Compound, Space group, Case, Theory, Softest optical mode frequency at q = 0 (negative if unstable) [cm-1]
Ge2SeTe, "P4/mmm, tetragonal", under 2 GPa, DFT-LDA, -102.5
CsPbBr2I, "P4/mmm, tetragonal", ε_biax = +0.8% in the (100) plane, DFT (PBEsol), -30.82